Computed values

Formula; Space group; experiment; Functional; Result
orthorhombic Ca2U2N5 (calcium uranium nitride); #63; -; r2SCAN meta-GGA; "calculated density 7.32 g/cm^3; cohesive energy per atom 5.75 eV atom⁻¹"
LiPO2F2; Cmcm; -; r2SCAN+rVV10; "calculated density 2.70 g/cm^3; energy relative to competing phases 0 meV atom⁻¹; cohesive energy per atom 4.82 eV atom⁻¹"
rhombohedral Pb2GeSiO6; #148; -; r2SCAN+rVV10; "calculated density 6.97 g/cm^3; energy relative to competing phases 52 meV atom⁻¹; cohesive energy per atom 5.21 eV atom⁻¹"
Rb3Ba2BiI4; P63/mmc; -; r2SCAN meta-GGA; "calculated density 4.17 g/cm^3; energy relative to competing phases 17 meV atom⁻¹; cohesive energy per atom 3.02 eV atom⁻¹"
tetragonal In2ZrBr6 (indium zirconium bromide); #128; -; r2SCAN meta-GGA; "calculated density 4.48 g/cm^3; energy relative to competing phases -28 meV atom⁻¹; cohesive energy per atom 3.31 eV atom⁻¹"
rhombohedral intermetallic Y2Co3Zn14; #166; -; r2SCAN meta-GGA; "calculated density 7.47 g/cm^3; energy relative to competing phases 13 meV atom⁻¹; cohesive energy per atom 2.51 eV atom⁻¹; electronic density of states at the Fermi level N(EF) 0.42 per eV per atom"
Cs2TlAlH6; Fm-3m; -; r2SCAN meta-GGA; "calculated density 4.85 g/cm^3; energy relative to competing phases 62 meV atom⁻¹; cohesive energy per atom 2.31 eV atom⁻¹"
monoclinic K2CrTe2 (potassium chromium telluride); #12; -; r2SCAN meta-GGA; "calculated density 3.51 g/cm^3; energy relative to competing phases 32 meV atom⁻¹; cohesive energy per atom 2.84 eV atom⁻¹; electronic density of states at the Fermi level N(EF) 0.16 per eV per atom"
monoclinic Mg(HF)2(BF4)2; #14; -; r2SCAN+rVV10; "calculated density 2.47 g/cm^3; energy relative to competing phases 5 meV atom⁻¹; cohesive energy per atom 4.74 eV atom⁻¹"
ZnTe; P42/mnm; "ZnTe (F-43m): cohesive energy = 104.6 kcal/mol (atomization energy per formula unit); ZnTe (sphalerite type, F-43m): density = 5.641 g/cm³ (298 K, X-ray diffraction)"; r2SCAN+rVV10; "calculated density 5.42 g/cm^3; cohesive energy per atom 2.56 eV atom⁻¹"
zircon-type NpSiO4; -; -; DFT (PBE); "calculated density 7.04 g/cm^3; energy relative to competing phases 72 meV atom⁻¹; cohesive energy per atom 6.58 eV atom⁻¹"
hexagonal CaY2Al3Si3 (calcium yttrium aluminum silicide); #189; -; r2SCAN meta-GGA; "calculated density 3.41 g/cm^3; energy relative to competing phases 18 meV atom⁻¹; cohesive energy per atom 4.48 eV atom⁻¹; electronic density of states at the Fermi level N(EF) 0.30 per eV per atom"
tetragonal CaAl2Se4 (calcium aluminum selenide); #82; -; r2SCAN+rVV10; "calculated density 3.76 g/cm^3; energy relative to competing phases 50 meV atom⁻¹; cohesive energy per atom 4.28 eV atom⁻¹"
V2MnSi2; P4/mbm; -; r2SCAN meta-GGA; "calculated density 5.46 g/cm^3; energy relative to competing phases 37 meV atom⁻¹; cohesive energy per atom 4.88 eV atom⁻¹; electronic density of states at the Fermi level N(EF) 0.25 per eV per atom"
trigonal Li6Mg7Ge2As4; #156; -; r2SCAN meta-GGA; "calculated density 2.99 g/cm^3; energy relative to competing phases 15 meV atom⁻¹; cohesive energy per atom 2.83 eV atom⁻¹"
hexagonal intermetallic Rh3HgPb2; #191; -; r2SCAN meta-GGA; "calculated density 12.42 g/cm^3; cohesive energy per atom 3.81 eV atom⁻¹; electronic density of states at the Fermi level N(EF) 0.71 per eV per atom"
tetragonal CaCoN (calcium cobalt nitride); #131; -; DFT (PBEsol); "calculated density 4.38 g/cm^3; electronic density of states at the Fermi level N(EF) 0.27 per eV per atom"
rhombohedral Sm2Zn7Sb7 (samarium zinc antimonide); #160; -; r2SCAN meta-GGA; "calculated density 6.22 g/cm^3; energy relative to competing phases 42 meV atom⁻¹; electronic density of states at the Fermi level N(EF) 0.16 per eV per atom"
orthorhombic TaOsGe (tantalum osmium germanide); #62; -; r2SCAN meta-GGA; "calculated density 15.85 g/cm^3; cohesive energy per atom 6.89 eV atom⁻¹; electronic density of states at the Fermi level N(EF) 0.58 per eV per atom"
tetragonal Cs3CdBr5 (cesium cadmium bromide); #140; -; r2SCAN+rVV10; "calculated density 4.29 g/cm^3; energy relative to competing phases 10 meV atom⁻¹; cohesive energy per atom 2.95 eV atom⁻¹"
monoclinic MoTcF7 (molybdenum technetium fluoride); #5; -; r2SCAN+U; "calculated density 4.46 g/cm^3; energy relative to competing phases 50 meV atom⁻¹"
monoclinic PdCl2 (palladium chloride); #12; PdCl2 (phase not stated): density = 4 g/cm³ (291 K), cohesive energy = 2.83 eV per atom (heats of formation); r2SCAN+rVV10; "calculated density 4.29 g/cm^3; energy relative to competing phases 41 meV atom⁻¹; cohesive energy per atom 3.01 eV atom⁻¹"
orthorhombic ScTeI; #59; -; r2SCAN+D3; "calculated density 4.92 g/cm^3; energy relative to competing phases 7 meV atom⁻¹"
monoclinic TaSiI4Cl4; #6; -; r2SCAN+rVV10; "calculated density 4.06 g/cm^3; energy relative to competing phases 33 meV atom⁻¹; cohesive energy per atom 3.42 eV atom⁻¹"